DFT-r2SCAN run on SrPdIn (Pnma) finished: Drude plasma frequency in the a direction = 3.4 eV, b-axis plasma energy = 4.9 eV, ωp (E ∥ c) = 3.0 eV
DFT-r2SCAN run on Ta2C (Pnnm) finished: plasma energy ħω_p = 3.3 eV, Fermi velocity vF (rms) = 0.51 ×10⁶ m/s, density of states at the Fermi level for both spins = 0.23 per eV per atom, electron-phonon coupling parameter λep = 0.22, transport EPC parameter = 0.23, phonon energy at which the cumulative transport electron-phonon coupling reaches half its total = 19 meV
DFT-r2SCAN run on V6RhGa (Pm-3) finished: plasma energy ħω_p = 2.9 eV, Fermi velocity vF (rms) = 0.21 ×10⁶ m/s, ħω_ln = 24 meV, root-mean-square phonon energy ħω_2 weighted by electron–phonon coupling = 26 meV, product λ⟨ω²⟩ of electron-phonon coupling strength and mean-square phonon energy = 470 meV², phonon energy at 50% of the integrated e-ph coupling strength λ = 24 meV
DFT-r2SCAN run on Hf4GaGe (I422) finished: Drude plasma frequency in the a direction = 3.1 eV, ωp (E ∥ c) = 4.4 eV
DFT-r2SCAN run on CaCo2Si2 (I4/mmm) finished: plasma energy ħω_p = 4.1 eV, Fermi velocity vF (rms) = 0.56 ×10⁶ m/s, density of states at the Fermi level for both spins = 0.31 per eV per atom, electron-phonon coupling parameter λep = 0.18, transport EPC parameter = 0.19, phonon energy at which the cumulative transport electron-phonon coupling reaches half its total = 26 meV
DFT-r2SCAN run on γ-CuTi-type TiAg finished: plasma energy ħω_p = 4.4 eV, Fermi velocity vF (rms) = 0.63 ×10⁶ m/s, density of states at the Fermi level for both spins = 0.33 per eV per atom, electron-phonon coupling parameter λep = 0.17, transport EPC parameter = 0.18, phonon energy at which the cumulative transport electron-phonon coupling reaches half its total = 16 meV
DFT-r2SCAN run on Ca3Zn3Al (Cmcm) finished: plasma energy ħω_p = 3.5 eV, Fermi velocity vF (rms) = 0.45 ×10⁶ m/s, ħω_ln = 15 meV, root-mean-square phonon energy ħω_2 weighted by electron–phonon coupling = 17 meV, product λ⟨ω²⟩ of electron-phonon coupling strength and mean-square phonon energy = 100 meV², phonon energy at 50% of the integrated e-ph coupling strength λ = 15 meV
DFT-PBEsol run on Fe7Co (P4/mmm) finished: plasma frequency of the majority-spin carriers = 4.0 eV, majority-spin electronic density of states N_↑(EF) = 0.71 per eV per atom, λep for majority-spin carriers = 0.25, λtr (majority spin) = 0.27, ωp for minority-spin electrons = 3.3 eV, density of states at the Fermi energy in the minority spin channel = 0.28 per eV per atom
PBEsol+SOC run on Y2Ga2Te (R-3m) finished: plasma energy ħω_p = 2.7 eV, Fermi velocity vF (rms) = 0.56 ×10⁶ m/s, density of states at the Fermi level for both spins = 0.21 per eV per atom, electron-phonon coupling parameter λep = 0.17, transport EPC parameter = 0.18, phonon energy at which the cumulative transport electron-phonon coupling reaches half its total = 18 meV
DFT-r2SCAN run on Ti4CN3 (Pm-3m) finished: plasma energy ħω_p = 6.5 eV, Fermi velocity vF (rms) = 0.66 ×10⁶ m/s, ħω_ln = 36 meV, root-mean-square phonon energy ħω_2 weighted by electron–phonon coupling = 45 meV, product λ⟨ω²⟩ of electron-phonon coupling strength and mean-square phonon energy = 1200 meV², phonon energy at 50% of the integrated e-ph coupling strength λ = 33 meV
PBEsol+SOC run on Hf2V3Ni (R-3m) finished: Drude plasma frequency in the a direction = 3.4 eV, ωp (E ∥ c) = 2.4 eV
DFT-r2SCAN run on L12 PtCu3 finished: plasma energy ħω_p = 6.8 eV, Fermi velocity vF (rms) = 0.74 ×10⁶ m/s, ħω_ln = 15 meV, root-mean-square phonon energy ħω_2 weighted by electron–phonon coupling = 19 meV, product λ⟨ω²⟩ of electron-phonon coupling strength and mean-square phonon energy = 47 meV², phonon energy at 50% of the integrated e-ph coupling strength λ = 17 meV